Formula, System, Functional, Remark, Result
"mono-H-terminated Si(111), one H per top-layer Si", "etch step (*Si)2SiF2 + HF(g) → (*Si)SiF3 + *SiH (HF breaking the Si-Si back bond; once the site has reacted with 1 HF), 1.15 nm² cell", transition-state theory on RPBE//r2SCAN+rVV10, r2SCAN+rVV10 missed its lab check on barriers, "log10 of the rate of crossing the barrier in s⁻¹ (from the gas at 1 Torr, per free site, 25 °C) -19.6; log10 of the rate of crossing the barrier in s⁻¹ (from the gas at 1 Torr, per free site, 250 °C) -10.1; log10 of the rate of crossing the barrier in s⁻¹ (from the gas at 1 Torr, per free site, 600 °C) -5.0"
antipolar Pbca HfO2 co-doped with 3.12% La and 3.12% Al on the cation sublattice and charge-compensated by 1.56% vacancies on the O sublattice, "stress-free, one quasi-random Hf30LaAlO63 cell", r2SCAN+rVV10, -, volume per cation site 32.90 Å³
AlH2Cp adsorbed on Al/Sc-terminated Al3Sc(111), -, rev-vdW-DF2, "some starts fell apart, so it may be short-lived", shortest bond from adsorbate Al to surface Al 2.57 Å; shortest bond from adsorbate Al to surface Sc 2.85 Å; shortest bond from adsorbate C to surface Sc 2.81 Å; shortest bond from adsorbate H to surface Al 1.82 Å; shortest bond from adsorbate H to surface Sc 2.16 Å; Al-C bond length within the adsorbate 2.06 Å
baddeleyite-type HfO2, "substitutional arsenic on the hafnium site, net spin 1 μB at charge 0 and 0 μB at charge -1", DD-r2SCAN, one charge is never the lowest (negative U); such values missed their lab check, emission width at 0 K (electron capture at charge 0) 0.62 eV